Formula	Symmetry	Theory	⟨ħω_LO⟩ [meV]
sulvanite Cu3NbTe4	P-43m	r2SCAN+rVV10 and r2SCAN	17
anorpiment (As2S3)	-	r2SCAN+rVV10 and r2SCAN	34
BiTa7O19	P-6c2	r²SCAN	77
Ba(C2H2O4)(C2O4)·2H2O	C2/c	r2SCAN+rVV10 and r2SCAN	58